Simulation summary

clean TiN(100) surface, surface Ti atom (bonded to 5 N, and to N of the adsorbate; 0.1 Å below the adsorbate-free surface's top heavy atom) beside intact adsorbed Hf(NMe2)4, surface concentration Γ = 0.86 nm⁻²
functional: RPBE ΔSCF on r2SCAN+rVV10 geometries
remark: its lab check passed, but had no case like this; its calibration, in a metal, may not carry over
Ti 2p3/2 core-level binding energy relative to EF (calibrated against one experimental peak): 454.64 eV